Simulation summary

Calculations on NaBrF2 (P63/mmc) (-1.5% uniaxial strain along [0001]) with r2SCAN yield a length of lattice vector a of 3.788 Å, a c of 11.61 Å, a mass density of 3.244 g/cm^3, an average nearest-neighbour interatomic distance of 2.083 Å, a smallest first-neighbour distance of bromine of 1.987 Å and a maximum first-shell Br–neighbour separation r_max of 1.987 Å. Calculations on Pb2SbI (R-3m) with r2SCAN yield a length of lattice vector a of 4.635 Å, a c of 23.55 Å, a mass density of 7.539 g/cm^3 and an average nearest-neighbour interatomic distance of 3.235 Å. Calculations on β-cristobalite SiO2 (I-42d) with r2SCAN yield a length of lattice vector a of 4.962 Å, a c of 7.325 Å, a mass density of 2.213 g/cm^3, an average nearest-neighbour interatomic distance of 1.613 Å and a mean O–neighbor distance (2 nearest neighbors) of 1.613 Å. When it is measured, a = 5.07, c = 7.17 Å (β-cristobalite). When SiO2 (phase not stated) is measured, the density is 2.65 g/cm³ (crystalline). Calculations on BeMg2O3 (Imm2) with r2SCAN yield a length of lattice vector a of 3.040 Å, a cell length b of 9.156 Å, a c of 4.320 Å, a mass density of 2.917 g/cm^3 and an average nearest-neighbour interatomic distance of 1.767 Å.